## Mg2Al2S3Te2 in P-3m1
rVV10 results
lowest optical phonon at the zone centre (negative if imaginary): 31.49 cm⁻¹

## RhNiCu2 in C2/m
SevenNet-l3i5 (machine-learned potential) results
bulk modulus: 185 GPa

## Zn2In2O5 in R3m
DFT (r2SCAN) results
lattice constant a: 6.865 Å
lattice constant c: 34.10 Å

## PdAgZn2 in P4/mmm
vdW-DF2 results
density of states within about 0.2 eV of the Fermi level: 0.328 states/eV per atom
mean Fermi velocity: 9.380 10⁵ m/s

## La2CoCuC in P4/mmm, neutral Co-on-C antisite, 30-atom cell, from the pure elements
PET-OMat-S (machine-learned potential) results
defect formation energy: 1.99 eV

## wurtzite-stannite Cu2HgSiS4, Sn atom occupying a Si lattice site, 1/4 substitution
DFT (r2SCAN) results
substitution energy: 1.08 eV

## ScZrRh2 in P4/mmm, Nb atom occupying a Sc lattice site, 1/8 substitution
hybrid DFT (HSE06) results
substitution energy: 1.55 eV

## RaSnF6 in R-3, (11-20) surface, slab thickness = 7.6 Å
hybrid DFT (HSE06) results
computed band gap: 7.65 eV

## Pt3Ni5 in P4/mmm
PBEsol+DMFT results
largest lasting moment of a d shell in the paramagnet: 0.352 μB
largest instantaneous moment of a d shell: 1.069 μB
mass enhancement of the quasiparticles: 1.869

## Sc2SiSe in Cmcm, (001) surface, slab thickness = 3.7 Å
r2SCAN+SOC results
work function: 3.30 eV

## InSn2Se4 in I-42d
DFT (r2SCAN) results
density of states within about 0.4 eV of the Fermi level: 0.280 states/eV per atom

## Nb3Rh7 in C2/m, (100) surface, slab thickness = 20.6 Å
DFT (r2SCAN) results
mean distance to the nearest neighbour: 2.632 Å
distance between the film's outermost nuclei: 19.03 Å
shortest distance between two atoms: 2.490 Å

## Ga4NP2As in Cm, (010) surface, slab thickness = 5.6 Å
DFT (r2SCAN) results
ionization potential: 5.50 eV

## Sc2PdAu in P4/mmm, neutral Sc-on-Au antisite defect, 32-atom cell, chemical potentials of the pure elements
PET-OMat-S (machine-learned potential) results
defect formation energy: 2.05 eV

## CsLaPbF6 in P3, neutral La self-interstitial, 27-atom cell, chemical potentials of the pure elements
GAM results
remark: doubtful: it includes the strain energy of another functional's geometry
defect formation energy: 1.36 eV

## Pt3Cu5 in R-3m, neutral Pt vacancy, supercell size: 32 atoms, chemical potential limit: Cu-rich
PET-OMat-S (machine-learned potential) results
defect formation energy: 1.41 eV